Computed values

Calculations on the (11-20) surface of Ca3SiO (space group R-3m) with r2SCAN (remark: may be polar) yield a surface energy of 1.36 J/m². With r2SCAN, we obtain for a dilute Ru solute in Ta3Si (space group P42/n) a heat of solution of Ru on Ta's site of -0.04 eV, a heat of solution of Ru on Ta's site at saturation of 0.93 eV, a change of volume by one atom of Ru on Ta's site of -4.9 Å³ and a binding energy of Ru on Ta's site with a vacancy of 0.27 eV. With HSE06, we obtain for In4GaSbAs4 (space group I-4) a theoretical band gap of 0.41 eV. With r²SCAN+rVV10, we obtain for Zn6BiIO12 (space group R-3) a density of 6.70 g/cm³, an energy above competing phases of 44 meV/atom and a cohesive energy of 3.63 eV/atom.